Computed values

triclinic C2H7N4SBr [P-1] by r2SCAN+rVV10 → vibrational free energy (50 K) 207 meV/atom, vibrational free energy (100 K) 205 meV/atom, vibrational free energy (200 K) 197 meV/atom, vibrational free energy (298 K) 184 meV/atom, vibrational free energy (600 K) 125 meV/atom, vibrational free energy (1000 K) 7 meV/atom
rhombohedral AgAsSe2 [R-3m] by r2SCAN meta-GGA (remark: has imaginary modes; may be too low, without LO-TO splitting) → highest phonon frequency 216 cm-1
orthorhombic sodium yttrium orthosilicate [Pnma] by r2SCAN meta-GGA → rms displacement along one axis at 298 K (Na) 0.105 Å, rms displacement along one axis at 298 K (Y) 0.067 Å, rms displacement along one axis at 298 K (Si) 0.067 Å, rms displacement along one axis at 298 K (O) 0.085 Å
orthorhombic Pb3ZrTi2O9 [Pmm2], electron carriers by r2SCAN + spin-orbit coupling → Seebeck coefficient at 900 K (doping 1e+18 per cm³) -723 μV/K, Seebeck coefficient at 900 K (doping 1e+19 per cm³) -525 μV/K, Seebeck coefficient at 900 K (doping 1e+20 per cm³) -326 μV/K, Seebeck coefficient at 900 K (doping 1e+21 per cm³) -130 μV/K
hexagonal Ca3Ir(CN)3 [P63/m] by HSE06 + spin-orbit coupling → undoped Seebeck coefficient (900 K) -588 μV/K
oldhamite (calcium sulfide), at 600 kelvin by r2SCAN meta-GGA → cubic forces at classical thermal displacements percent of harmonic 23, four phonon percent of heat carrying phonons scattering 27, tunnelling percent of conductivity 1
hafnium tin carbide MAX phase by PBEsol + spin-orbit coupling → plasma energy 4.9 eV, root mean square Fermi speed 0.64 ×10⁶ m/s, coupling weighted logarithmic mean phonon energy 18 meV, coupling weighted root mean square phonon energy 30 meV, lambda times mean square phonon energy 300 meV², phonon energy below which half of lambda lies 17 meV
ZnBeS2 [Pmn21] by r2SCAN meta-GGA (remark: signs depend on the cell's orientation) → piezoelectric strain coefficient (d15) 1.1 pC/N, piezoelectric strain coefficient (d24) 0.3 pC/N, piezoelectric strain coefficient (d31) 0.2 pC/N, piezoelectric strain coefficient (d32) -0.2 pC/N, piezoelectric strain coefficient (d33) -0.1 pC/N
orthorhombic CuPtO2 [Pmna] by r2SCAN meta-GGA → energy of formation -0.67 eV per atom
hexagonal rhodium monoboride [P63/mmc] by HSE06 + spin-orbit coupling → undoped conductivity over relaxation time (300 K) 500 ×10¹⁸ per Ω m s, undoped conductivity over relaxation time (600 K) 500 ×10¹⁸ per Ω m s, undoped conductivity over relaxation time (900 K) 500 ×10¹⁸ per Ω m s
monoclinic ordered SiSe1.5S0.5 [Cm] by r2SCAN meta-GGA → powder d 0.96 pm/V, largest d with pump and harmonic polarised alike 2.25 pm/V, Miller ratio 0.021 pm/V
trigonal Sr5Ta4O15 [P-3c1] by r2SCAN meta-GGA → strongest infrared line 205 cm-1, strongest infrared line's intensity 3932 km/mol, total infrared intensity 27388 km/mol, highest polar longitudinal frequency 876 cm-1